compound	symmetry	system	functional	WF [eV]
GeAsTe<sub>2</sub>(101)	Pmmm	terminated by 2 Te, with GeAs beneath	r2SCAN+rVV10	4.67
GdRh<sub>3</sub>B<sub>2</sub>(11-21)	P6/mmm	terminated by a half layer of Rh, with GdRh<sub>2</sub>B<sub>2</sub> beneath	r2SCAN meta-GGA	4.09
Hf<sub>3</sub>Cu<sub>4</sub>Si<sub>4</sub>(121)	Immm	Cu-terminated, with Si beneath	r2SCAN meta-GGA	4.38
Sr<sub>2</sub>Ni<sub>3</sub>CuSi<sub>2</sub>(10-11)	P3m1	Si-terminated, with Ni beneath	r2SCAN meta-GGA	3.96
Nd2Zn6Ge3	P-62m	(0001) surface, ending in Zn3Ge3 over Nd2Zn3	r2SCAN meta-GGA	4.94
Y<sub>10</sub>Sn<sub>3</sub>Sb<sub>3</sub>(10-10)	P-62m	SnSb-terminated, with 2 Y beneath	r2SCAN meta-GGA	3.97
Zr<sub>2</sub>Ni<sub>2</sub>GaBi(001)	I-42d	terminated by a half layer of Ni, with Zr beneath	r2SCAN meta-GGA	3.76
SrPdGe<sub>2</sub>Si(001)	I4mm	terminated by a half layer of Sr, with Si beneath	r2SCAN meta-GGA	2.80
NbFe4Ru	F-43m	(111) surface, ending in 3 Fe over Ru	r2SCAN meta-GGA	4.48
MoAl<sub>5</sub>(10-11)	R-3c	Al-terminated, with Mo beneath	r2SCAN meta-GGA	4.29
TaW(011)	Imma	Ta-terminated, with W beneath	r2SCAN meta-GGA	3.72
SrPt<sub>2</sub>Ge<sub>2</sub>(101)	P4/nmm	terminated by 2 Sr, with PtGe beneath	r2SCAN meta-GGA	2.05